amorphous Ga-Zn oxide (Ga:Zn = 1:1), O atom (bonded to 3 Ga at 1.86 to 1.94 Å), defect-free, quenched sample 4 by LAK on r²SCAN geometries (remark: such values missed their lab check; a learned potential made the glass) → quadrupole coupling C_Q of ¹⁷O 5.29 MHz
tetragonal GaAlSb2 [P-4m2], Ir at the Al position (Ir_Al), ordered alloy by DD-RSH-CAM (remark: a lower state may be missing) → highest stable charge 1 e